Computed values

MgCo2S4 [Fd-3m] | GGA-PBEsol | average electron effective mass 0.62 m₀
hexagonal CdSe, neutral vacancy on the cadmium sublattice, in the cadmium-rich limit, using a cell of 36 atoms | PBE+D3 (remark: doubtful: it includes the strain energy of another functional's geometry) | ΔE_f 3.2 eV
ScGaAlInO₆ [R3] | BLYP (remark: doubtful: it includes the strain energy of another functional's geometry) | E_f -2.5 eV/atom
TeSeO₆ [C2] | PBE+D3(BJ) | volume per atom 13 Å³ per atom